Crystal, Space group, Method, Result
H13LiMg4Ru2, #194, r²SCAN shifted to the HSE06 gap, long-wavelength refractive index 2.07; high-frequency dielectric constant 4.27; refractive index n (λ = 589 nm) 2.12; birefringence in the long-wavelength limit 0.053; Δn(589 nm) 0.059; Abbe value 31
dittmarite-type NH4NiPO4·H2O, -, r²SCAN+U+rVV10 shifted to the HSE06 gap, long-wavelength refractive index 1.63; high-frequency dielectric constant 2.65; refractive index n (λ = 589 nm) 1.64; birefringence in the long-wavelength limit 0.030; Δn(589 nm) 0.031; Abbe value 66
ILaPt, #164, r²SCAN+rVV10 shifted to the HSE06 gap, long-wavelength refractive index 3.49; high-frequency dielectric constant 12.2; refractive index n (λ = 589 nm) 2.41; birefringence in the long-wavelength limit 0.911; Δn(589 nm) 0.387; direct absorption onset at α = 1 μm⁻¹ 1.51 eV
FHLa2Te2, #187, r²SCAN shifted to the HSE06 gap, long-wavelength refractive index 2.71; high-frequency dielectric constant 7.32; refractive index n (λ = 589 nm) 2.98; birefringence in the long-wavelength limit 0.121; Δn(589 nm) 0.125; direct absorption onset at α = 1 μm⁻¹ 2.45 eV
O7Rh2Zr2, #227, r²SCAN shifted to the HSE06 gap, long-wavelength refractive index 2.47; high-frequency dielectric constant 6.08; refractive index n (λ = 589 nm) 2.57; Abbe value 18; direct absorption onset at α = 1 μm⁻¹ 3.49 eV; theoretical absorption edge offset above Eg 0.56 eV
CaNiPdO4, Imma, r²SCAN+U shifted to the HSE06 gap, long-wavelength refractive index 2.33; high-frequency dielectric constant 5.41; refractive index n (λ = 589 nm) 2.50; birefringence in the long-wavelength limit 0.202; Δn(589 nm) 0.244; direct absorption onset at α = 1 μm⁻¹ 2.43 eV
La3MoO7, #31, r²SCAN+U shifted to the HSE06 gap, long-wavelength refractive index 2.25; high-frequency dielectric constant 5.07; refractive index n (λ = 589 nm) 1.95; birefringence in the long-wavelength limit 0.133; Δn(589 nm) 1.117; direct absorption onset at α = 1 μm⁻¹ 1.73 eV
ZnSeO4, Cmcm, r²SCAN shifted to the HSE06 gap, long-wavelength refractive index 1.82; high-frequency dielectric constant 3.32; refractive index n (λ = 589 nm) 1.85; birefringence in the long-wavelength limit 0.023; Δn(589 nm) 0.020; Abbe value 43
Cl12Mn5Sr, #12, r²SCAN+U+rVV10 shifted to the HSE06 gap, long-wavelength refractive index 1.79; high-frequency dielectric constant 3.20; refractive index n (λ = 589 nm) 1.82; birefringence in the long-wavelength limit 0.044; Δn(589 nm) 0.048; Abbe value 41
C9H15N3O6S, P-1, r²SCAN+rVV10 shifted to the HSE06 gap, long-wavelength refractive index 1.77; high-frequency dielectric constant 3.13; refractive index n (λ = 589 nm) 1.83; birefringence in the long-wavelength limit 0.302; Δn(589 nm) 0.378; Abbe value 14
C4H7N3O4S, P21/c, r²SCAN+rVV10 shifted to the HSE06 gap, long-wavelength refractive index 1.71; high-frequency dielectric constant 2.93; refractive index n (λ = 589 nm) 1.75; birefringence in the long-wavelength limit 0.148; Δn(589 nm) 0.160; Abbe value 27
Zn3SnF8, Cm, r²SCAN shifted to the HSE06 gap, long-wavelength refractive index 1.55; high-frequency dielectric constant 2.39; refractive index n (λ = 589 nm) 1.57; birefringence in the long-wavelength limit 0.037; Δn(589 nm) 0.043; Abbe value 36